{"compound": "Cu3Ag", "space_group": "P-1", "method": "r²SCAN", "minimum Cu–Cu interatomic distance [Å]": 2.47, "NN Cu–Ag separation [Å]": 2.61}
{"compound": "elpasolite Cs2NaLaF6", "space_group": "Fm-3m", "method": "r2SCAN with spin–orbit coupling", "valence-band spin splitting Δ_v [meV]": 0.00, "valence-band spin-splitting constant [eV Å]": 0.00, "conduction band spin-splitting energy [meV]": 0.00, "spin-splitting coefficient α_CB [eV Å]": 0.00}
{"compound": "Mg2Rh5Ge", "space_group": "Pbam", "method": "r²SCAN", "abs. cross section per particle volume (small sphere in water, 400–700 nm) [μm²/μm³]": 15, "abs. cross section per particle volume (small sphere in water, 700–1350 nm) [μm²/μm³]": 3.8}
{"compound": "Rb6AgCl5", "space_group": "C2/m", "method": "r2SCAN+rVV10 shifted to the HSE06 gap", "absorption threshold for vertical transitions at α = 1 μm⁻¹ [eV]": 3.36, "theoretical absorption onset energy minus bandgap [eV]": 0.05, "absorption threshold for vertical transitions at α = 10 μm⁻¹ [eV]": 3.44, "α_dir(589 nm) [per μm]": 0.00, "theoretical maximum power conversion efficiency of a 0.5 μm thick solar cell from direct absorption [%]": 1.9}